KLi3Cu4F12 [C2/m] by DFT-HSE06 → max abs(m) in Cu atomic spheres 0.82 Bohr magnetons
triclinic AgCa2F6 [P-1, no. 2] by DFT-HSE06 → max abs(m) in Ag atomic spheres 0.64 Bohr magnetons
monoclinic Ac3O10Tc2 [C2/m, no. 12] by DFT-HSE06 → max abs(m) in Tc atomic spheres 0.23 Bohr magnetons
monoclinic AgCl6CrTl [C2, no. 5] by DFT-HSE06 → max abs(m) in Cr atomic spheres 2.74 Bohr magnetons, max abs(m) in Ag atomic spheres 0.40 Bohr magnetons, max abs(m) in Cl atomic spheres 0.12 Bohr magnetons